Calculated properties

compound  space group  system  functional  remark  binding energy E_b for Va_Hf²⁻ + Va_O²⁺ → (Va_Hf–Va_O)⁰ (positive = bound) [eV]
monoclinic hafnium oxide  P2₁/c, #14  Va_Hf-Va_O pair  r2SCAN  the host may rearrange around v_Hf–v_O(0); the host may rearrange around v_Hf(-2)  2.59